Computed values

We ran DFT (PBEsol) on a neutral W-on-Mo antisite (site 7 of 7) in WMo7N4 [Pmm2] (24-atom cell) and found that its density of states within about 0.4 eV of the Fermi level is 0.594 states/eV per atom.
We ran DFT (r2SCAN) on ZrTiMo2Si4 [Pmm2] and found that its density of states within about 0.4 eV of the Fermi level is 0.608 states/eV per atom.